Simulation summary

Ca3MgSe4 (space group P-43m, No. 215) was studied in HSE06 hybrid DFT, where its theoretical energy gap equals 3.71 eV.
RuCuBi2O6 (space group R3, No. 146) was studied in HSE06 hybrid DFT (remark: not the ground state; doubtful), where its theoretical energy gap equals 1.04 eV.
Within r2SCAN meta-GGA, MgGa3O (space group Pm-3m, No. 221) is found to have a theoretical energy gap of 0.00 eV.
InAu2AsS4 (space group P1, No. 1) was studied in GW (G0W0 from PBE), where its theoretical energy gap equals 1.73 eV.
Within HSE06+D3, Ca2Ga2Se5 (space group P-3m1) (on the lattice of Ca2Al2Se5) is found to have a theoretical energy gap of 0.91 eV.
La2Zn3Hg3Si2 (space group C2, No. 5) was studied in SOGGA, where its theoretical energy gap equals 0.00 eV.
Within HSE06 hybrid DFT, RbKSc2S4 (space group P-6m2, No. 187) is found to have a theoretical energy gap of 2.83 eV.
Within B3LYP, Sr3S2Se (space group P-3m1, No. 164) is found to have a theoretical energy gap of 3.70 eV.
Within DFT-LDA, Sc3ZnC (space group P63/m, No. 176) (keeping the Sc3ZnO lattice) is found to have a theoretical energy gap of 0.00 eV.
Ba2LaNbO6 (space group R-3, No. 148) was studied in MVS, where its theoretical energy gap equals 3.83 eV.
Within r2SCAN meta-GGA, CaRhZn (space group Imma, No. 74) is found to have a theoretical energy gap of 0.00 eV.
AgCu (space group R-3m, No. 166) (keeping the PtCu lattice) was studied in DFT (PBEsol), where its theoretical energy gap equals 0.00 eV.